## reaction AlO* → Al* + O* on the Al/Ru-terminated RuAl(110) surface
rev-vdW-DF2 results
Al-O bond length in the transition state (breaking bond): 2.56 Å
imaginary frequency of the transition state (magnitude, rigid slab): 61 cm^-1
net charge on the adsorbate at the saddle point (Bader partitioning): -0.47 e
ZPVE correction to the forward barrier height: -0.02 eV